[DFT (r2SCAN)] SnCo₈Sc₃ [P3m1]: net magnetic moment μ = 0.9 μB per atom
[DFT (r2SCAN)] WTiN₂ [P4/mmm]: net magnetic moment μ = 0.0 μB per atom
[DFT (r2SCAN)] chalcopyrite SnMgP₂: ρ = 3.40 g/cm^3, energy relative to competing phases = -10 meV per atom, cohesive energy of the solid = 3.35 eV per atom
[r2SCAN+U] TaFeMn₂O₆ [R3]: incompressibility = 182 GPa
[DFT (r2SCAN)] Li5AlH8 [Cmmm]: modulus of rigidity (G) = 27 GPa, E = 63 GPa
[DFT (r2SCAN)] HfSc₄N₄ [R3̄m], (0001) facet: surface energy σ = 1.6 J m-2
[DFT (r2SCAN)] AlMn₃ [Immm], no spin: ρ = 7.20 g/cm^3, cohesive energy of the solid = 3.14 eV per atom, Fermi-level density of states = 0.978 per eV per atom
[DFT-PBEsol] CuAuSn [I4/mmm]: calculated energy gap = 0.0 eV
[DFT (r2SCAN)] Ta₂Ti₄C₅ [C2/m], (131) facet: surface energy σ = 2.1 J m-2
[DFT (r2SCAN)] CoPt3 [Pm-3m]: modulus of rigidity (G) = 97 GPa, E = 257 GPa
[DFT (r2SCAN)] Cs₂SiH₆ [Fm3̄m]: ρ = 3.21 g/cm^3, energy relative to competing phases = -111 meV per atom, cohesive energy of the solid = 2.51 eV per atom
[DFT (r2SCAN)] TiOsGe [Ima2]: enthalpy of formation = -0.6 eV per atom